DFT results

Calculations on polar orthorhombic (Pca21) ZrO2 with Zn on 6.25% of the cation sites and compensating vacancies on 3.12% of the O sites (stress-free, one quasi-random Zr30Zn2O62 cell, single domain, axis 1 the long one and 3 along the polarization as counted from fluorite) with PBEsol (remark: not checked against measurements) yield a stiffness matrix element C11 of 317 GPa, a stiffness matrix element C22 of 351 GPa, a stiffness matrix element C33 of 358 GPa, a stiffness matrix element C23 of 126 GPa, a stiffness matrix element C13 of 103 GPa and a stiffness matrix element C12 of 129 GPa.

With ωB97M-V/C-PCM//B3LYP-D4, we obtain for the transformation of H2O plus Ge(OH)(SiH3)3 into Ge(OH)2(SiH3)2 plus SiH4 under aqueous conditions (1 molar in pure water, molecules treated as undissociated, explicit solvent omitted) (remark: checked against only a few measurements) a Gibbs free energy change for the reaction at 25 °C of -27.4 kJ mol⁻¹.